crystal & space group & functional & average formation energy E_f for a vacancy set [eV] \\
\hline
intermetallic MnCoAl & No. 107 & r²SCAN & 1.60 \\